An interstitial P atom (Pᵢ) in copper [Fm-3m] (lowest-energy site, P referenced to gas-phase P2) was studied in PBEsol on rescaled r²SCAN geometries (remark: not checked against measurements), where its solution energy (without zero-point energy) equals 1.25 eV and its solution energy (with zero-point energy from r2SCAN) equals 1.29 eV.
Within optB88-vdW//rev-vdW-DF2, Rh(PF₃)₄* decomposition to Rh(PF₃)₃* + PF₃* on an Si-terminated MnP-type RhSi(011) slab with axes labelled so that b < a < c (remark: this method puts whole depositions too far uphill) is found to have a reaction energy (each species adsorbed separately) of -1.67 eV.
Within LAK ΔSCF on r²SCAN geometries, an O atom (neighbours Ga at 1.88 Å (which has 4 O), Ga at 1.90 Å (4 O), Zn at 1.96 Å (4 O); 3.41 Å from the defect) at an O vacancy holding one H (charge +1; as H on metal; the missing O was bonded to 1 In, 1 Ga and 2 Zn; nearest metals Ga at 1.8 Å, Zn at 1.9 Å, In at 2.4 Å, Zn at 2.6 Å and Ga at 3.6 Å) in amorphous phase of In-Ga-Zn-O with 1:3:2 cation stoichiometry (remark: not checked against measurements; a learned potential made the glass; without the cell's charged background, about 0.2 eV higher per unit of positive charge) is found to have a core-level O 1s binding-energy shift (relative to its element's mean in the defect-free film) of -0.57 eV.
Within r²SCAN+rVV10, the etch step (*Si)GeH(OH)2 + HF(g) → *SiH + GeHF(OH)2(g) (HF breaking the last Ge-Si back bond) on Si(111), with one H on each top Si atom (1.15 nm² cell) is found to have a length of the new Si-H bond in the product of 1.50 Å.
Within r²SCAN, an O atom (bonded to 3 In at 2.07 to 2.10 Å) in amorphous phase of In-Ga-Zn-O with 10:1:1 cation stoichiometry (pristine structure from quench run 2) (remark: such values missed their lab check; a learned potential made the glass) is found to have a quadrupole coupling C_Q of ¹⁷O of 5.24 MHz and a field-gradient asymmetry η of 0.16.
An O atom (neighbours Ga at 1.84 Å (which has 3 O), Ga at 1.87 Å (4 O), Zn at 1.91 Å (4 O); 2.87 Å from the defect) at an O vacancy (charge +1; the missing O was bonded to 2 Ga and 1 Zn; nearest metals Ga at 1.7 Å, Ga at 1.8 Å, Zn at 2.2 Å, Zn at 3.0 Å and Ga at 3.0 Å) in amorphous gallium zinc oxide with an atomic Ga:Zn ratio of 2:1 was studied in r²SCAN (remark: a learned potential made the glass; this form is never the stable one in HSE06), where its net s spin on the atom (in its PAW sphere) equals 0.004 electrons and its net p spin on the atom (in its PAW sphere) equals 0.046 electrons.
Within transition-state theory on CCSD(T)//PBE0-D3(BJ), the gas-phase reaction BH2(NEtMe) → BH3 + MeN=CHMe (remark: not checked against measurements; the saddle lies below the separated products) is found to have a log10 of the high-pressure rate constant in s⁻¹ (200 °C) of -10.5, a log10 of the high-pressure rate constant in s⁻¹ (300 °C) of -6.3 and a log10 of the high-pressure rate constant in s⁻¹ (400 °C) of -3.3.
fluorine incorporated in place of oxygen in an amorphous InGaZnO₄ network quenched at 270 kelvin per picosecond (mean value over the sites) was studied in r²SCAN (remark: a learned potential made the glass; not checked against measurements; some of its traps are shallow in r2SCAN, and may ionise in a larger cell), where its transition level below conduction band (+1/-1) equals -0.78 eV.
Within r²SCAN+SOC, Ir₆Sn₅B₂ [P-62m] (r2SCAN-relaxed structure) is found to have a mean Fermi velocity of 5.51 ×10⁵ m/s.
Within rev-vdW-DF2, N at the coincidence interface of Ir(111) with two sheets of graphene (one solute atom per 0.83 nm², matched at 13:16 surface cells, rotated by 13.9°, graphene strained by -0.5% and -0.5%) (remark: the same calculation in r2SCAN missed its lab check; an idealized interface, with no sites tried inside the graphene) is found to have a Rice-Wang change in the work of separation per solute atom (negative if embrittling) (solute on the graphene fracture surface) of 4.59 eV.
the gas-phase protolysis WO2Cl2 + HI → WO2ClI + HCl was studied in r²SCAN-D4//ωB97X-D3(BJ) (remark: the same calculation in ωB97M-V missed its lab check on transition metals' reaction enthalpies), where its reaction enthalpy at 298 K equals 6.0 kJ/mol.
Within ωB97M-V/SMD//B3LYP-D4, the aqueous cleavage of the In-O bond of In(OH)2(H2O)-OZn(OH)(H2O)2 (a cluster model of an oxide of In, Ga, Zn or Sn, such as IGZO or ITO) by H2O2 (keeping its O-O bond) (3 further explicit waters, etchant at 1 mol/L, a path on which the metal first binds the new group) (remark: this method missed its lab check; includes the metal's uptake of water; the metal may hold too few waters; forms with a further bridge, which can be much lower, were left out) is found to have a Gibbs energy of the third intermediate relative to the separated reactants (with the bond whole and a new group other than water on the metal, 25 °C) of 23.3 kJ/mol, a Gibbs energy of the fourth transition state relative to the separated reactants (In-O breaks, 25 °C) of 37.5 kJ/mol and a Gibbs energy of the product complex relative to the separated reactants (25 °C) of 21.5 kJ/mol.